Computed values

r²SCAN gives an O atom (bonded to 2 In and 2 Ga; 2.70 Å from the defect) at an O vacancy (charge 0; the missing O was bonded to 2 In and 1 Ga; nearest metals Ga at 1.6 Å, In at 1.8 Å, In at 2.5 Å, In at 3.3 Å and In at 3.5 Å) in amorphous In-Ga-Zn oxide (In:Ga:Zn = 4:1:1) (remark: such values missed their lab check; a learned potential made the glass) a quadrupole coupling C_Q of ¹⁷O of -1.68 MHz and a field-gradient asymmetry η of 0.44.